Simulation summary

Formula; Symmetry; System; Method; Sb isomer shift relative to InSb [mm/s]; e²qQ for Sb [mm/s]; Electric field gradient Vzz at Sb [×10²¹ V/m²]; (Vxx − Vyy)/Vzz at the Sb site
Pt2SbTe3; P-3m1, no. 164; Mössbauer hyperfine parameters of 121Sb; r²SCAN+rVV10; -1.92; -5.33; 12.2; 0.00